First-principles data

formula & symmetry & theory & calculated minimum direct band gap (G0W0+SOC) [eV] & calculated offset of the smallest direct gap above the band gap in G0W0 with SOC [eV] \\
\hline
Cs10Si4Te3 & R3m, rhombohedral & G0W0@r2SCAN (with r2SCAN's spin-orbit coupling added) & 2.47 & 0.12 \\
CsIn2GaSb2Te2 & I-4m2, tetragonal & G0W0@r2SCAN (with r2SCAN's spin-orbit coupling added) & 0.85 & 0.00 \\
CaGa2O4 & Cmcm, orthorhombic & G0W0@r2SCAN (with r2SCAN's spin-orbit coupling added) & 4.97 & 0.00 \\
K5TlBi4Se2S8 & R-3m, rhombohedral & G0W0@r2SCAN (with r2SCAN's spin-orbit coupling added) & 1.09 & 0.00 \\
Na2ScInS4 & R-3m & G0W0@r2SCAN (with r2SCAN's spin-orbit coupling added) & 3.87 & 0.35 \\
Hf2N2Te & P2_1/m, monoclinic & G0W0@r2SCAN (with r2SCAN's spin-orbit coupling added) & 2.45 & 0.54 \\
sapphire (Al2O3) & - & G0W0@r2SCAN & 9.64 & 0.00 \\
K2GaAlTe4 & I-42m, tetragonal & G0W0@r2SCAN (with r2SCAN's spin-orbit coupling added) & 2.62 & 0.33 \\